Simulation summary

Crystal, Space group, Case, Functional, Remark, Result
(001)-oriented monoclinic HfO₂ after surface hydroxylation (7.6 × 10¹⁴ OH/cm² in bridging sites), -, "surface Hf atom (bonded to 7 O, and to N of the adsorbate; 1.3 Å below the adsorbate-free surface's top heavy atom) beside intact adsorbed N2H4, at a coverage of 0.95/nm²", HSE06 ΔSCF on r2SCAN+rVV10 geometries, "its lab check passed, but had no case like this; its calibration, in a metal, may not carry over; less sure for a transition metal in a compound", "Hf 4f7/2 BE (vs. E_vac of the adsorbate-free surface, one-point calibration to experiment) 21.62 eV"
solid W(C5H8N2)(CO)5 (C5H8N2 has SMILES Cn1[c-][n+](C)cc1), -, "molecular crystal, space group Cc, 4 formula units per primitive cell, hypothetical packing copied from the Cr analogue", r2SCAN-D4//rev-vdW-DF2, the same calculation in rev-vdW-DF2 missed its lab check on differences between like compounds, magnitude of the static lattice energy (vibrations neglected) 111.0 kJ mol⁻¹; solid-to-gas enthalpy change at 298 K 105.7 kJ mol⁻¹; D4 contribution to ΔE_sub (static) 61.6 kJ mol⁻¹
sapphire (alumina), -, "Hᵢ-F_O associate, total magnetic moment 1 μB for q = +1 and 0 μB for q = 0", DD-r2SCAN + one-dimensional multiphonon theory with HSE06 coupling, "one charge is never the lowest (negative U); one vibration describes it poorly; such values missed their lab check badly, and real capture can be far faster", "direct nonradiative multiphonon hole capture cross section at T = 300 K, initial charge state 0 2.4e-21 cm²"
tungsten mononitride (WN), "Pm3̄m, #221", Ga_N, RPBE on r2SCAN geometries, not checked against measurements, solution energy of Ga relative to bulk Ga and N₂ 3.21 eV
amorphous SiO2 on amorphous InGaZnO4, -, O atom (bonded to 1 S at 1.53 Å and 1 Ga at 1.92 Å with an angle of 131°; bonded to the added S; 3.4 Å into the amorphous InGaZnO4 from the interface) at an O vacancy with added S (charge +6; 2.8 Å into the amorphous InGaZnO4 from the interface) in a stack, r2SCAN ΔSCF on HSE06 geometries, atoms' shifts narrowly missed their lab check; one small model of the interface; includes a wider rearrangement of the stack; an unsure alignment; atoms move off their sites; the passivant doesn't stay bonded at the defect, ΔEB(O 1s) relative to the same atom in the defect-free system 2.41 eV
adsorbed CH₃CH₂CH₂C on Al-terminated Ni₂Al₃(101̄1), -, -, RPBE//rev-vdW-DF2, the same calculation in rev-vdW-DF2 missed its lab check, ΔEf [CH₄(g)/H₂(g) reference] 3.10 eV
amorphous indium-zinc oxide (1:3 In:Zn), -, "O atom (bonded to 1 In and 3 Zn at 1.96 to 2.14 Å), melt-quench model no. 7, without defects", r²SCAN, such values missed their lab check; a learned potential made the glass, ¹⁷O quadrupole coupling constant (C_Q) 1.75 MHz; quadrupolar asymmetry parameter ηQ 0.63
the gas-phase reaction Hf(N(CH3)2)3Cp + Si(NH2)4 → Hf(N(CH3)2)2(NH2)Cp + Si(NH2)3(N(CH3)2), -, second reactant: a molecular model of an amino group; surface modeled: silicon nitride, r2SCAN-D4//ωB97X-D3(BJ), not checked against measurements; DFT didn't confirm the whole path, singlet TS enthalpy at 298 K with respect to the isolated reactants (step 1 of 2) 0.9 kJ mol⁻¹
amorphous Si3N4 with 4.3 NH2 and 4.3 NH per nm², -, "reaction N-H* + SiH3(NiPr2) → N-SiH3* + HNiPr2 (first ligand exchange), 1.16 nm² supercell", r2SCAN+rVV10, not checked against measurements; its edge-sharing tetrahedra may be unusually reactive; one patch of a glass that a learned potential made, "energy of the separated products relative to the separated reactants -0.50 eV; ΔE (separated reactants → adsorbed products, before desorption) -0.93 eV; volatile by-product desorption energy 0.43 eV"
"m-WO₃(001), clean surface", -, "etch step NF3(g) → F (on 1 W) + NF2 (on 1 O) (NF3 breaking its N-F bond), 1.08 nm² surface cell", RPBE//r2SCAN+rVV10, not checked against measurements, "intrinsic activation energy (relative to the adsorbed reactant) 0.81 eV; energy of the transition state relative to the isolated reactants 1.14 eV; reverse activation barrier, Ea,rev 0.79 eV; overall activation barrier (maximum energy increase from any state to a subsequent one) 1.14 eV"
monoclinic ZrO2, P21/c, "C on O's site next to Mg on Zr's site, charge +1, spin 1/2, on the O site with 3 Zr at a mean 2.09 Å, about C1 symmetry, nucleus: Zr with 6 O at 2.02 to 2.33 Å and 1 C at 2.36 Å, 2.36 Å from the atom with the most spin", PBEsol on HSE06 geometries, this charge is never the stable one, ⁹¹Zr quadrupole coupling constant CQ 34.2 MHz; atomic spin population (Voronoi partitioning) 0.099 electrons
interstitial H in amorphous In-Al-Zn oxide (In:Al:Zn = 3:1:2), -, -, HSE, a learned potential made the glass; not checked against measurements; the RPA puts such levels lower in energy, standard deviation over sites of the (+1/-1) transition level (only hydride configurations counted for charge -1) 0.20 eV
"O₃ adsorbed on zinc-blende ZnS(110) with a H₂S layer of one per top Zn, 1/3 split into SH and H", -, "coverage 0.82 per nm², reacted: split into O2H (with H from the surface, on S) and SOH (with SH from the surface, on Zn), 1 O-O bond opened", r2SCAN+rVV10, not checked against measurements; other products may be lower, "ΔE_ads, reactive, from the gas phase (exothermic < 0) -3.62 eV"
gas-phase dissociative electron attachment e⁻ + Ta(vinyl)F4 → Ta(vinyl)F3 + F⁻, -, -, CCSD(T)//ωB97X-D3(BJ), not checked against measurements, "Eth (thermochemical, 0 K) 2.78 eV"
α-cristobalite SiO2(101) with 4.9 single silanols per nm², -, "reaction O-WCl4* + H2O2 → O-WCl3(OOH)* + HCl (co-reactant's ligand exchange; following O-H* + WCl5 → O-WCl4* + HCl; the grafted W is bonded to one O and one OH of the surface), 1.63 nm² cell", r2SCAN+rVV10, the saddle may be that of another motion, zero-point energy correction to the activation energy from the adsorbed state -0.14 eV; ΔE_ZPE of the TS with respect to the separated reactants -0.09 eV
"In-Ga-Zn oxide (amorphous, 3:2:1 metal atomic ratio)", -, "Ga atom (bonded to 4 O; 3.30 Å from the defect) at interstitial H (charge -1; as a hydroxyl; nearest metals Ga at 2.6 Å, Ga at 2.6 Å, In at 2.6 Å, Ga at 2.6 Å and In at 2.7 Å)", r²SCAN, "not checked against measurements; a learned potential made the glass; it may ionize in a larger cell; metals trap two of the electrons, and in HSE06 such forms are almost never as stable as charge +1; without the cell's charged background, about 0.2 eV higher per unit of positive charge; with the core hole its sign may differ", initial-state Ga 1s core-level binding energy shift relative to the Ga average in the defect-free film 0.29 eV; initial-state Ga 1s core-level binding energy shift relative to the same atom in the defect-free structure 0.02 eV